formula	space group	case	theory	remark	result
rock-salt niobium mononitride	-	at 5 GPa	DFT-r2SCAN	doubtful	density of states within about 0.2 eV of the Fermi level 0.449 states/eV per atom
scandium indium nitride (Sc₃InN₄)	R3̄m	+2.4% uniaxial strain along [0001]	DFT-PBEsol	-	volume 11.7 Å³/atom